Calculations on RuRhNi2Cu8 [I4/mmm, tetragonal] with PBEsol (remark: doubtful) yield a spin polarisation near the Fermi level of -1.45 %.
Calculations on tantalum disulfide [R-3m, rhombohedral] (at 1 gigapascals) with LDA yield a density of states within about 0.2 eV of the Fermi level of 0.528 states/eV per atom.
With r2SCAN, we obtain for Mg5Zn3 [Cmmm, orthorhombic] a volume of 19 Å³/atom.
With MS-B86bl, we obtain for TaSeS [R-3m] a density of states within about 0.4 eV of the Fermi level of 0.461 states/eV per atom.